Computed values

α-cristobalite SiO2(101) with 4.9 Q³ silanols/nm², O atom (in C3H11HfO6Ti; bonded to C, Ti and Hf) of the adsorbed product of the step Hf-O-H* + Ti(OMe)4 → Hf-O-Ti(OMe)3* + MeOH (earlier: HfCl4 binds at O-H and loses Cl as HCl, then H2O replaces the grafted group's Cl with OH, releasing HCl (three times)), adsorbate coverage of 0.61 per nm²
functional: r²SCAN ΔSCF on r²SCAN+rVV10 geometries
remark: its lab check passed, but had no case like this; the product may have lower forms
O 1s binding energy (referenced to the vacuum level of the adsorbate-free surface, calibrated to one measured line): 538.08 eV
binding energy offset of the oxygen 1s photoemission peak from the substrate's own peak: 0.11 eV
O 1s CLS in the initial-state approximation, relative to the substrate peak: 0.67 eV
final-state term of ΔEB(O 1s) relative to the substrate peak: -0.56 eV

α-Al2O3 (space group R-3c, No. 167), carbon at the oxygen position (C_O), q = +2
functional: DFT (r2SCAN)
remark: such values missed their lab check
oxygen 1s initial-state core-level shift (CLS) in binding energy with respect to the pristine crystal, for the one atom with the highest value among 3 inequivalent types 2.8 Å from the center of the defect: 1.12 eV
oxygen 1s initial-state core-level shift (CLS) in binding energy with respect to the pristine crystal, for the one atom with the lower value among 2 inequivalent types 2.9 Å from the center of the defect: 0.69 eV
initial-state O 1s core-level binding energy shift relative to the pristine crystal for an atom 2.9 Å from the defect center (higher value of 2 inequivalent site types at that distance): 0.80 eV
initial-state O 1s core-level binding energy shift relative to the pristine crystal for an atom 3.2 Å from the defect center: 0.84 eV
initial-state O 1s core-level binding energy shift relative to the pristine crystal for an atom 3.7 Å from the defect center: 1.01 eV
initial-state O 1s core-level binding energy shift relative to the pristine crystal for an atom 4.3 Å from the defect center: 0.99 eV

clean (110)-oriented RuAl surface, surface Al atom (bonded to 6 Ru and 3 Al, and to S of the adsorbate; 0.1 Å above the adsorbate-free surface's top heavy atom) beside intact adsorbed SOCl2, adsorbate coverage of 1.00 per nm²
functional: r²SCAN ΔSCF on r²SCAN+rVV10 geometries
remark: its lab check passed, but had no case like this; partly dissociated, with a bond stretched by over 18%; at best metastable, as a reacted form is lower
binding energy offset of the aluminum 2p3/2 photoemission peak from the substrate's own peak: 0.40 eV
Al 2p3/2 CLS in the initial-state approximation, relative to the substrate peak: 0.63 eV
final-state term of ΔEB(Al 2p3/2) relative to the substrate peak: -0.23 eV

rutile TiO2 with 7 Sn for Ti in 8 formula units, one quasi-random cell, stress-free
functional: HSE06 on r²SCAN+rVV10 geometries
remark: not checked against measurements
total energy referenced to 0.125 rutile-phase TiO2 plus 0.875 rutile-phase SnO2: 39.9 meV per formula unit

anatase TiO2, interstitial chromium (Cr_i)
functional: r²SCAN with HSE06 band edges
remark: a lower state may be missing; a further charge may be stable
highest thermodynamically stable charge state: 6 e
q_min (lowest stable charge state): 1 e

CoPtO2 (space group R-3m, No. 166), r2SCAN lattice parameters and atomic positions
functional: PBEsol + Boltzmann transport with a constant mean free path
remark: the same calculation in r2SCAN missed its lab check; the mean Hall coefficient's sign depends on the scattering that is assumed; may not be converged; so anisotropic that a polycrystal's value can lie far from the mean; numerically unsure, as it hardly conducts in one direction
initial slope dρ_H/dB of the ordinary Hall resistivity for B ∥ a at 295 K (negative if electron-like): -6.85 ×10⁻¹⁰ m³/C
low-field ordinary Hall coefficient RH at 295 K for B ∥ c: 0.401 ×10⁻¹⁰ m³/C
direction-averaged initial slope dρ_H/dB of the ordinary Hall resistivity at 295 K (negative if electron-like): -4.43 ×10⁻¹⁰ m³/C

polar orthorhombic (Pca21) Hf0.5Zr0.5O2 with Dy on 12.5% of the cation sites and compensating vacancies on 3.12% of the O sites, stress-free, one quasi-random Hf14Zr14Dy4O62 cell
functional: DFT-PBEsol
remark: not checked against measurements
orientationally averaged ε∞: 5.16

gaseous Zn(NMe2)2, name: bis(dimethylamido)zinc
functional: PBE0-D3(BJ)//ωB97X-D3(BJ)
remark: not checked against measurements
vertical IP: 7.32 eV
adiabatic ionization potential: 7.01 eV

amorphous In-Ga-Zn oxide (In:Ga:Zn = 3:2:1), O atom (bonded to 2 In, 1 Ga and 1 Zn; 3.53 Å from the defect) at an O vacancy holding one H (charge -1; as H on metal; the missing O was bonded to 2 In and 2 Ga; nearest metals Ga at 2.0 Å, In at 2.1 Å, In at 2.2 Å, Ga at 2.2 Å and In at 3.5 Å)
functional: DFT (r2SCAN)
remark: such values missed their lab check; a learned potential made the glass; metals trap two of the electrons, and in HSE06 such forms are almost never as stable as charge +1; the sign means little, as η is near 1
C_Q(¹⁷O): 2.26 MHz
quadrupole asymmetry parameter η: 0.97

amorphous WO3, OH coverage 4.1 nm⁻² (native WOx model), reaction O-H* + Mo(C6H6)2 → O-Mo(C6H6)(C6H6·H)*, A = 1.46 nm², P = 10 Pa
functional: transition-state theory on optB88-vdW//r²SCAN+rVV10
remark: r2SCAN+rVV10 missed its lab check on sticking probabilities; a lower path may exist; a spin crossing wasn't calculated; a structure isn't fully relaxed; an electron probably moves on adsorption; may be too low, as electrons probably enter the slab's coarsely sampled conduction band; one patch of a glass that a learned potential made; the adsorbed molecule is an ion; the path was followed in a higher electronic state; the product can fall back, so it assumes a further step that takes 1 s; with estimated vibrations
log10 of the net rate per site in s⁻¹ at 150 °C, for this reaction in the absence of competing ones: -3.6
log10 of the net rate per site in s⁻¹ at 250 °C, for this reaction in the absence of competing ones: -3.0
log10 of the net rate per site in s⁻¹ at 350 °C, for this reaction in the absence of competing ones: -3.6
log10 of the net rate per site in s⁻¹ at 450 °C, for this reaction in the absence of competing ones: -4.9

hydrogenated amorphous silicon-carbon alloy (a-SiC:H) with 42 at.% H (model composition Si40C44H60), one HCl molecule, lowest-energy interstitial site of one cell, centre 2.44 Å from the nearest pristine host atom, shortest nonbonded contact H···H 1.39 Å
functional: rev-vdW-DF2 on r²SCAN+rVV10 geometries
remark: not checked against measurements; the glass is a bond-switching model; for the intact gas, which may also react with the glass
binding energy of the dissolved species in the host (free gas as zero, negative if bound): -0.28 eV

amorphous In-Ga oxide (In:Ga = 2:1), O atom (bonded to 3 In and 1 Ga at 2.13 to 2.23 Å), defect-free, quenched sample 2
functional: HSE06 on r²SCAN geometries
remark: such values missed their lab check; a learned potential made the glass
C_Q(¹⁷O): 2.90 MHz

vacuum-separated ZrO2 (010) slab containing 6 cation planes and constructed from the antipolar orthorhombic structure (space group Pbca), indices for (a, b, c) = (10.1, 5.3, 5.1) Å, substitutional NH on O sites, 2 per 51 Å² on each side
functional: r²SCAN on r²SCAN+rVV10 geometries
remark: not checked against measurements
surface energy per unit area (mean of both faces, relative to the crystal and free NH3 and H2O at 0 K): 2.40 J/m^2
energy with respect to the bulk monoclinic (P21/c) phase and isolated NH3 and H2O molecules at 0 K: 680.1 meV per cation
polymorph energy of the bulk from which the slab was cut, measured from the monoclinic (P21/c) bulk: 39.8 meV per cation
reaction energy relative to the bare film per O replaced by NH, with NH3 consumed and H2O released (negative if favorable): 1.093 eV

isolated neutral Ti–W atom pair, lowest electronic state found, unrestricted calculation
functional: scalar-relativistic ωB97M-V
remark: unlike r2SCAN's
net number of unpaired spins at a separation of 1.8 Å: 2

Y on the Zr sublattice paired with a missing O atom at the 180° ferroelectric domain wall on (010) in polar orthorhombic (Pca2₁) ZrO2, tetragonal mode flipped at the wall with zero polar-layer shift (local Pbca stacking), total defect charge +1, sites (0, 0, 0) and (-0.25, -0.25, -0.25) of the nonpolar prototype cell, 3-fold O site, areal pair density 1/(54 Å²)
functional: r²SCAN on r²SCAN+rVV10 geometries
remark: not checked against measurements; uncorrected for its images' field, which can attract the wall
energy of attraction between the defect and the domain wall (negative if they repel): -0.012 eV
absolute difference in defect energy between the two domains: 0.657 eV

gaseous Y(iPr-fmd), name: (N,N'-diisopropylformamidinato)yttrium
functional: ωB97X-D3(BJ)
vibrational zero-point energy: 5.902 eV

Cu2Al3 (space group P-3m1, No. 164), aluminum vacancy (V_Al), site symmetry 3m., multiplicity 2
functional: RPBE + dilute-defect thermodynamics with r²SCAN vibrations
remark: the same calculation in r2SCAN missed its lab check on diffusion in compounds
log10 of the equilibrium defect concentration per lattice site at 400 °C in the stoichiometric crystal: -5.2
base-10 logarithm of the equilibrium number of defects per lattice site at 400 °C in off-stoichiometric material with 0.2 at.% excess aluminum: -5.2
base-10 logarithm of the equilibrium number of defects per lattice site at 400 °C in off-stoichiometric material with 0.2 at.% excess copper: -5.2

clean GaN(10-10), reaction B(C2H5)3(g) → B(C2H5)2* + C2H5* (dissociative adsorption; B(C2H5)2 goes to the N atom and C2H5 to the Ga atom) at two bonded surface atoms (bare Ga and bare N), 1.32 nm² cell
functional: r²SCAN+rVV10
remark: not checked against measurements
adsorption energy prior to reaction, negative for binding: -1.64 eV
reaction energy relative to the separated reactants: -2.73 eV

baddeleyite-type HfO2, vanadium at the hafnium position, direction-averaged, defect charge +1, carrier-phonon scattering not included
functional: r²SCAN + T-matrix and Boltzmann transport
remark: this method missed its lab check on dopants that give free carriers; the defect's scattering is probably a little low; the host's anharmonic force constants fit less well than usual
κ_lat(300 K) at a defect concentration of 1×10¹⁷ cm⁻³: 13.0 W/(m K)
kL (300 K, defect conc. 1e18 cm⁻³): 13.0 W/(m K)
phonon contribution to the thermal conductivity at 300 K with 1 × 10¹⁹ defects per cm³: 12.7 W/(m K)
phonon thermal conductivity at 300 K and a defect density of 1 × 10²⁰ cm⁻³: 10.8 W/(m K)
kL (300 K, defect conc. 1e21 cm⁻³): 5.90 W/(m K)

Ru(0001) (clean surface), Cl atom (in Cl4W; bonded to W) of the adsorbed product of the step WCl5 → WCl4* + Cl*, adsorbate coverage of 0.99 per nm²
functional: r²SCAN+rVV10
remark: the product may have lower forms
length of the Cl–W bond: 2.29 Å
z − z(top heavy atom of the adsorbate-free surface): 3.7 Å

amorphous indium gallium oxide with an atomic In:Ga ratio of 1:5, O atom (neighbours Ga at 1.84 Å (which has 4 O), Ga at 1.86 Å (4 O), In at 2.39 Å (4 O); 4.26 Å from the defect) at an O vacancy holding one H (charge 0; as H on metal; the missing O was bonded to 3 Ga; nearest metals Ga at 1.8 Å, Ga at 1.8 Å, Ga at 2.4 Å, Ga at 3.4 Å and Ga at 3.5 Å)
functional: LAK on r²SCAN geometries
remark: not checked against measurements; a learned potential made the glass; this form is never the stable one in HSE06
¹⁷O isotropic hyperfine coupling constant: -94.0 MHz
¹⁷O hyperfine tensor eigenvalue closest to zero: -84.0 MHz
¹⁷O hyperfine principal value (intermediate in magnitude): -84.0 MHz
principal ¹⁷O HFCC (largest in magnitude): -112 MHz

CoSi2 (space group Fm-3m, No. 225), C1 (fluorite) structure, fully relaxed tensile deformation in the [110] direction
functional: DFT (r2SCAN)
remark: past the first instability in r2SCAN
smallest cobalt–silicon separation at maximum stress between atoms that were neighbours at zero strain: 2.28 Å
longest Co-Si distance at maximum stress among pairs that are neighbours in the undeformed lattice: 2.50 Å
min. Si-Si distance at max. stress (neighbors defined at zero strain): 2.41 Å
length of the longest original Si–Si bond at the stress maximum: 2.87 Å

amorphous indium gallium zinc oxide with an atomic ratio of In:Ga:Zn = 2:1:2, O atom (bonded to 3 In; 3.08 Å from the defect) at interstitial H (charge +1; as a hydroxyl; nearest metals In at 2.5 Å, In at 2.7 Å, In at 2.8 Å, Zn at 2.8 Å and In at 2.9 Å)
functional: HSE06 on r²SCAN geometries
remark: such values missed their lab check; a learned potential made the glass; includes a lasting rearrangement of the glass; the sign means little, as η is near 1
C_Q(¹⁷O): 4.45 MHz

1T-TiS2 monolayer, free-standing, with adjacent upper-face and lower-face S vacancies at minimum separation and one Ni atom
functional: r²SCAN+rVV10
remark: not checked against measurements; the empty opening is metastable; a trap on the path costs more to leave
penetration barrier through the sheet from the landing site: 1.13 eV